Simulation summary

Q: What does revPBE give for B2 ErZn [Pm-3m]?
A: The largest spin moment on one atom is 2.404 μB.

Q: What does DFT (PBEsol) give for Fe2CoPtB4 [Pm]?
A: The net magnetic moment is 0.1 μB per atom.

Q: What does DFT (PBEsol) give for the lithium calcium aluminum fluoride LiCaAlF$_{6}$ [P$\bar{3}$1c] (-1.5% biaxial strain in the (0001) plane) (remark: doubtful)?
A: The hole mass (harmonic mean over directions) is 8.486 m_e.

Q: What does r2SCAN+D3(BJ) give for WHfSe$_{2}$Te$_{2}$ [P$\bar{6}$m2] (-1% uniaxial strain along [11-20])?
A: The lattice constant c is 13.73 Å, the density is 8.690 g/cm³, the mean distance to the nearest neighbour is 2.701 Å, the shortest distance from Se to its first shell of neighbours is 2.581 Å, the longest distance from Se to its first shell of neighbours is 2.594 Å and the mean transverse strain is 0.282 %.